{"compound": "amorphous oxide with a metal composition of In:Ga:Zn = 3:2:1", "system": "Ga atom (bonded to 4 O at 1.83 to 1.89 Å) (the higher in coupling of 2 such), pristine structure from quench run 8", "method": "DFT (r2SCAN)", "remark": "such values missed their lab check; a learned potential made the glass", "quadrupole coupling C_Q of ⁷¹Ga [MHz]": 15.3, "field-gradient asymmetry η": 0.23}
{"compound": "a-Ga-Zn-O (cation ratio Ga:Zn = 5:1)", "system": "Ga atom (bonded to 5 O; 3.97 Å from the defect) at an O vacancy (charge +2; the missing O was bonded to 3 Ga; nearest metals Ga at 1.9 Å, Ga at 2.6 Å, Ga at 2.8 Å, Ga at 3.0 Å and Ga at 3.0 Å)", "method": "HSE06 on r²SCAN geometries", "remark": "such values missed their lab check; a learned potential made the glass; includes a lasting rearrangement of the glass", "quadrupole coupling C_Q of ⁷¹Ga [MHz]": -16.3}
{"compound": "amorphous oxide with a metal composition of In:Ga:Zn = 1:4:1", "system": "Ga atom (bonded to 5 O; to 6 O without the defect; 2.48 Å from the defect) at an O vacancy (charge 0; the missing O was bonded to 3 Ga; nearest metals Ga at 1.5 Å, Ga at 1.7 Å, Ga at 2.5 Å, Ga at 3.3 Å and Ga at 3.5 Å)", "method": "DFT (r2SCAN)", "remark": "such values missed their lab check; a learned potential made the glass", "quadrupole coupling C_Q of ⁷¹Ga [MHz]": 19.5, "field-gradient asymmetry η": 0.18}
{"compound": "a-In-Ga-O (cation ratio In:Ga = 1:5)", "system": "Ga atom (neighbours O at 1.82, 1.86, 1.87 and 1.93 Å; nearest metal Ga at 2.88 Å; 2.46 Å from the defect) at interstitial H (charge +1; as a hydroxyl; nearest metals Ga at 2.5 Å, In at 2.6 Å, Ga at 2.6 Å, Ga at 2.7 Å and In at 2.8 Å)", "method": "HSE06 on r²SCAN geometries", "remark": "such values missed their lab check; a learned potential made the glass", "quadrupole coupling C_Q of ⁷¹Ga [MHz]": 23.1, "field-gradient asymmetry η": 0.09}
{"compound": "amorphous oxide with a metal composition of In:Ga:Zn = 2:1:2", "system": "Ga atom (bonded to 5 O at 1.86 to 2.07 Å), pristine structure from quench run 5", "method": "HSE06 on r²SCAN geometries", "remark": "such values missed their lab check; a learned potential made the glass", "quadrupole coupling C_Q of ⁷¹Ga [MHz]": -10.1}
{"compound": "amorphous Ga2O3", "system": "Ga atom (bonded to 5 O at 1.81 to 2.02 Å), pristine structure from quench run 8", "method": "HSE06 on r²SCAN geometries", "remark": "such values missed their lab check; a learned potential made the glass", "quadrupole coupling C_Q of ⁷¹Ga [MHz]": -27.3}
{"compound": "amorphous oxide with a metal composition of In:Ga:Zn = 5:1:3", "system": "Ga atom (bonded to 4 O; 3.75 Å from the defect) at interstitial H (charge -1; as a hydroxyl; nearest metals Zn at 2.6 Å, Zn at 2.6 Å, In at 2.6 Å, In at 2.6 Å and Ga at 2.7 Å)", "method": "HSE06 on r²SCAN geometries", "remark": "such values missed their lab check; a learned potential made the glass; metals trap two of the electrons, and in HSE06 such forms are almost never as stable as charge +1; includes a lasting rearrangement of the glass", "quadrupole coupling C_Q of ⁷¹Ga [MHz]": 25.0}
{"compound": "a-Ga-Zn-O (cation ratio Ga:Zn = 2:1)", "system": "Ga atom (bonded to 4 O; 3.89 Å from the defect) at interstitial H (charge +1; as a hydroxyl; nearest metals Ga at 2.2 Å, Ga at 2.4 Å, Ga at 2.6 Å, Ga at 3.1 Å and Zn at 3.3 Å)", "method": "DFT (r2SCAN)", "remark": "such values missed their lab check; a learned potential made the glass", "quadrupole coupling C_Q of ⁷¹Ga [MHz]": 20.5, "field-gradient asymmetry η": 0.30}